Simulation summary

| Compound | Space group | Functional | Remark | net magnetization [μB per atom] |
|---|---|---|---|---|
| Nb2O6Se | #2 | r2SCAN+rVV10 | - | 0.00 |
| BClK4N2 | #150 | r²SCAN | - | 0.00 |
| CaMoO6Ra2 | #225 | r²SCAN | - | 0.00 |
| B3BiSc4 | #8 | r²SCAN | - | 0.00 |
| MgCr2ZrTe5 | Cm | r2SCAN+rVV10 | - | 0.00 |
| F7LaRu | #4 | r2SCAN+rVV10 | - | 0.00 |
| AuPS4 | P-1 | rev-vdW-DF2 | - | 0.00 |
| Ga3LaO3 | #11 | r²SCAN | - | 0.00 |
| Au2CoPd2 | #139 | r²SCAN | the magnetic order is undecided | 0.00 |
| CSrTi | #11 | r²SCAN | - | 0.04 |
| Sr3La3AgCo7O21 | R3 | r²SCAN | - | 0.49 |
| CsF14H4NSi | #4 | r²SCAN | - | 0.00 |
| inverse spinel Mg2TiO4 | Imma | r²SCAN | - | 0.00 |
| Fe2Ni9V | #164 | r²SCAN | - | 0.88 |
| B2CoMnW2 | #26 | r²SCAN | - | 0.00 |
| PdRh2Si3 | #19 | r²SCAN | - | 0.00 |